First-principles data

1. FeCu3Se2S2 [#35], 1:1 superlattice: DFT (LDA) net spin moment 0.38 μ_B/atom
2. ScBi [P63/mmc]: DFT (r2SCAN) crystal density 7.680 g/cm^3, mean nearest-neighbour distance 3.007 angstrom, lattice parameter a 4.259 angstrom, c 13.98 angstrom, average nearest-neighbor distance around Bi (CN = 6) 3.017 angstrom